DFT results

* cubic hafnium(III) nitride in Fm-3m, cobalt impurity atoms dissolved, chemical-potential range limited by precipitation of the pure elements or by vacancies forming spontaneously, without other compounds as competing phases: optB86b-vdW on r2SCAN geometries (remark: not checked against measurements) equilibrium activation energy for diffusion by the interstitial mechanism, relative to its most stable site (Hf-rich limit) 4.95 eV, equilibrium activation energy for diffusion by the interstitial mechanism, relative to its most stable site (N-rich limit) 5.08 eV
* the aqueous oxidation of the Si-H bond of Si(OH)-H on an edge of a ten-atom cage cut from silicon and capped with H, as on a (100) face (a cluster model of silicon) by H2O2, 3 further explicit waters, etchant at 1 mol/L, multistep oxidation: ωB97M-V/SMD//B3LYP-D4 (remark: this method missed its lab check) gas-phase electronic component of the free-energy barrier at 25 °C 7.1 kJ/mol, implicit-solvent correction to the activation free energy at 25 °C 52.5 kJ/mol, zero-point energy contribution to the Gibbs free energy of activation at 25 °C 1.3 kJ/mol, thermal enthalpy term ΔH‡_therm of the Gibbs energy of activation at 25 °C -4.3 kJ/mol, −TΔS‡ at 25 °C 64.4 kJ/mol
* SiH3F adsorbed on Co/Si-terminated CoSi(100): rev-vdW-DF2 (remark: some starts fell apart, so it may be short-lived) shortest Si–Co bond length between adsorbate and surface 2.30 angstrom, shortest H–Co bond length between adsorbate and surface 1.51 angstrom, intra-adsorbate F–Si bond length 1.63 angstrom, longest Si–H bond in the adsorbed species 1.83 angstrom
* AlH(CH3)2Cl* + NiCl* → AlH(CH3)Cl* + Ni(CH3)Cl* on NiAl(110) (Al/Ni termination): rev-vdW-DF2 (remark: this method missed its lab check; the path may rise further; only an estimate, as no saddle converged) transition-state energy relative to the separately adsorbed reactants 0.41 eV
* gaseous Mo(N2)⁺, sextet, cation of: (dinitrogen)molybdenum: ωB97X-D3(BJ) center-to-ligand Mo-N separation 2.247 angstrom
* (001)Si/SiO2 structure (model no. 2), O atom (bonded to 2 Si at 1.61 to 1.65 Å with an angle of 138°; 2.4 Å from the defect's centre; 0.3 Å into the amorphous SiO2 from the interface) at an O vacancy with added H (charge 0; spin moment 1 μB; 1.1 Å into the Si from the interface) in a stack: HSE06 ΔSCF (remark: atoms' shifts narrowly missed their lab check; one small model of the interface; the mean of any spin-split line; the passivant doesn't stay bonded at the defect) O 1s core-level shift with respect to the mean binding energy in the interior of a-SiO2 without the defect -0.93 eV
* gas-phase reaction C6H5NH2 + SiH(NH2)3 → H2 + Si(NH2)3(NHC6H5), second reactant: a molecular model of a hydride on nitride; surface modeled: silicon nitride: ωB97M-V//ωB97X-D3(BJ) (remark: not checked against measurements) heat of reaction ΔH at 298 K -67.9 kJ/mol, ΔG_r at 1 bar and 100 °C -45.0 kJ/mol, ΔG_r at 1 bar and 200 °C -38.6 kJ/mol, ΔG_r at 1 bar and 300 °C -32.3 kJ/mol, ΔG_r at 1 bar and 400 °C -26.2 kJ/mol
* bare Mo(110) surface, surface Mo atom (bonded to 10 Mo, and to 3 C of the adsorbate; 0.2 Å above the adsorbate-free surface's top heavy atom) beside the adsorbed product of the step Pt(MeCp)Me3 → Pt(MeCp)Me2* + Me*, coverage 0.89 × 10¹⁴ cm⁻²: r2SCAN on r2SCAN+rVV10 geometries (remark: the product may have lower forms) ground-state Bader charge of Mo 0.40 e, Mo Bader charge (core-hole state, incl. hole charge) -0.08 e
* otherwise H-covered Si(001)-2×1, with one As atom just under the site, reaction SiHCl3(g) → SiHCl2* + Cl* (dissociative adsorption) at the two atoms of one dimer (bare Si and bare Si), 2.36 nm² cell: r2SCAN+rVV10 Si-Si bond length of the newly formed bond in the product 2.33 angstrom, interatomic distance of the newly created Cl-Si bond in the reaction product 2.09 angstrom
* hydroxylated rutile SnO2(110), with 4.7 terminal OH and 4.7 bridging OH per nm², butanethiol adsorbed, 1.29 nm² surface unit cell: transition-state theory on r2SCAN+rVV10 (remark: not checked against measurements; sensitive to the slab's thickness) Arrhenius activation energy E_a,des for desorption of the intact molecule, T = 250 °C 0.56 eV, base-10 logarithm of the Arrhenius A factor for non-dissociative desorption in s⁻¹ at 250 °C 17.1, log10 of the molecular desorption rate constant in s⁻¹ at 150 °C 10.4, log10 of the molecular desorption rate constant in s⁻¹ at 250 °C 11.7, log10 of the molecular desorption rate constant in s⁻¹ at 350 °C 12.6
* α-quartz SiO2 in P3221, vacancy of O next to a vacancy of Si, net spin 1 μB at charge +1 and 0 μB at charge 0: HISS (remark: one charge is never the lowest (negative U); such values missed their lab check) emission linewidth at 0 K for electron capture by the +1 charge state 0.77 eV
* gas-phase dissociative electron attachment e⁻ + Ti(CH2SiMe3)Cl3 → Ti(CH2SiMe3)Cl2 + Cl⁻: PBE0-D3(BJ)//ωB97X-D3(BJ) (remark: not checked against measurements) thermochemical threshold at 0 K 0.66 eV